First-principles data

crystal; space group; theory; result
HfGeN2O; I4mm; SevenNet-0 (machine-learned potential); "Voigt–Reuss–Hill shear modulus 38.17 GPa; Young's modulus (Voigt–Reuss–Hill average) 104.7 GPa; elastic constant C11 165.1 GPa; elastic constant C12 128.7 GPa; elastic constant C13 99.49 GPa; elastic constant C33 243.8 GPa"
AlBP2; Cm; r2SCAN; "Voigt–Reuss–Hill shear modulus 80.32 GPa; Young's modulus (Voigt–Reuss–Hill average) 195.3 GPa; highest phonon frequency at q = 0 for the cell used in the calculation 699.6 cm⁻¹; E_mix (ref. BP and AlP, both P63mc) 274.9 meV/atom; Poisson's ratio (Hill) 0.216; H_V (empirical estimate) 12.13 GPa"
TiNbSi4; Amm2; PET-OMat-S (machine-learned potential); "Voigt–Reuss–Hill shear modulus 88.38 GPa; Young's modulus (Voigt–Reuss–Hill average) 220.0 GPa; Poisson's ratio (Hill) 0.245; polycrystalline longitudinal sound velocity 7.412 km s⁻¹; transverse sound velocity v_t of the polycrystalline aggregate 4.310 km s⁻¹; Debye temperature from elastic wave velocities 580.9 K"
BeZn2CdSeTe3; Pm; MACE-MPA-0 (machine-learned potential); "Voigt–Reuss–Hill shear modulus 21.16 GPa; Young's modulus (Voigt–Reuss–Hill average) 55.53 GPa; highest phonon frequency at q = 0 for the cell used in the calculation 467.9 cm⁻¹; E_mix (ref. BeZn3SeTe3 and BeCd3SeTe3, both Amm2) 13.86 meV/atom; Poisson's ratio (Hill) 0.312; polycrystalline longitudinal sound velocity 3.825 km s⁻¹"
InScCs2I4Br2; P-1; PBEsol; "Voigt–Reuss–Hill shear modulus 4.97 GPa; Young's modulus (Voigt–Reuss–Hill average) 13.43 GPa; Poisson's ratio (Hill) 0.352; polycrystalline longitudinal sound velocity 2.227 km s⁻¹; transverse sound velocity v_t of the polycrystalline aggregate 1.063 km s⁻¹"
GaAl5As6; Pmm2; r2SCAN; "Voigt–Reuss–Hill shear modulus 45.53 GPa; Young's modulus (Voigt–Reuss–Hill average) 113.8 GPa; Poisson's ratio (Hill) 0.250; H_V (empirical estimate) 6.876 GPa; polycrystalline longitudinal sound velocity 5.872 km s⁻¹"
Cd3PbS4; Cm; PBEsol; "Voigt–Reuss–Hill shear modulus 12.39 GPa; Young's modulus (Voigt–Reuss–Hill average) 33.52 GPa; Poisson's ratio (Hill) 0.352; polycrystalline longitudinal sound velocity 3.129 km s⁻¹; transverse sound velocity v_t of the polycrystalline aggregate 1.494 km s⁻¹"
AsTeS2; P1; PET-OMat-S+D3(BJ) (machine-learned potential); "Voigt–Reuss–Hill shear modulus 11.84 GPa; Young's modulus (Voigt–Reuss–Hill average) 27.23 GPa; Poisson's ratio (Hill) 0.150; polycrystalline longitudinal sound velocity 2.575 km s⁻¹; transverse sound velocity v_t of the polycrystalline aggregate 1.653 km s⁻¹; Debye temperature from elastic wave velocities 183.5 K"
NiAgMo6; Pm-3; MACE-MPA-0 (machine-learned potential); "Voigt–Reuss–Hill shear modulus 81.25 GPa; Young's modulus (Voigt–Reuss–Hill average) 222.3 GPa; elastic constant C11 446.2 GPa; elastic constant C12 199.0 GPa; elastic constant C44 60.97 GPa; Poisson's ratio (Hill) 0.368"
Ga3Al3N2As4; P3m1; PBEsol; "Voigt–Reuss–Hill shear modulus 31.64 GPa; Young's modulus (Voigt–Reuss–Hill average) 84.17 GPa; elastic constant C11 114.7 GPa; elastic constant C12 70.66 GPa; elastic constant C13 49.61 GPa; elastic constant C33 180.8 GPa"
Al5In2Sb7; R3m; MACE-MPA-0 (machine-learned potential); "Voigt–Reuss–Hill shear modulus 21.86 GPa; Young's modulus (Voigt–Reuss–Hill average) 56.83 GPa; elastic constant C11 80.96 GPa; elastic constant C12 32.03 GPa; elastic constant C13 27.68 GPa; elastic constant C33 89.41 GPa"
Mg2Au4Se5S3; P1; PBEsol; "Voigt–Reuss–Hill shear modulus 24.67 GPa; Young's modulus (Voigt–Reuss–Hill average) 65.49 GPa; highest phonon frequency at q = 0 for the cell used in the calculation 350.0 cm⁻¹; E_mix (ref. MgAu2Se4 and MgAu2S4, both I41/a) 3.843 meV/atom; Poisson's ratio (Hill) 0.327; polycrystalline longitudinal sound velocity 3.544 km s⁻¹"